Hg3SeTe2 (space group Imm2), Zn substituting for Hg (next to 2 Se and 2 Te), 1 in 15 | hybrid DFT (HSE06) | theoretical energy of the lowest unoccupied state relative to the highest occupied state 0.000 eV
(11-20) Nb4InC2Bi surface (space group P-6m2), 6.5-Å-thick slab | hybrid DFT (HSE06) (remark: doubtful: it includes the strain energy of another functional's geometry) | surface energy per unit area 1.93 J m⁻²